At the r2SCAN's bands fitted to HSE06's (with spin-orbit coupling) level, Ag2GaAlTe4 (I-4) (temperature: 600, bands: hse06, carriers: electrons, doping: 19) shows an Eg of the adopted band structure in HSE06 with spin-orbit interaction of 1.40 eV.
At the r2SCAN+U level, NiGeO3 (Pbca) shows a net magnetization of 0.00 Bohr magnetons per atom.
At the r2SCAN level, stannite Cu2HgSiTe4 (I-42m) shows a net magnetization of 0.00 Bohr magnetons per atom.
According to r2SCAN+rVV10, Nb6SnAs (F4_132) has a volume per atom of 17.6 A^3/atom.